DFT results

We ran rev-vdW-DF2 on Al-terminated RuAl(100) with one Al atom in the surface plane replaced by Zn and found that its height of Zn relative to the top atomic plane of the clean surface is 0.19 Å, its deviation of the zinc atom from the regular lattice position is 0.19 Å, its minimum Zn–Ru interatomic distance is 2.56 Å, its minimum Zn–Al interatomic distance is 2.98 Å, its partial charge on Zn from Bader analysis is 0.15 e and its largest host-lattice atomic displacement u_max is 0.02 Å.
We ran rev-vdW-DF2 on Rh(100) with one top-layer Rh atom replaced by Zn and found that its height of Zn relative to the top atomic plane of the clean surface is 0.11 Å, its deviation of the zinc atom from the regular lattice position is 0.11 Å, its minimum Zn–Rh interatomic distance is 2.71 Å, its partial charge on Zn from Bader analysis is 0.34 e and its largest host-lattice atomic displacement u_max is 0.02 Å.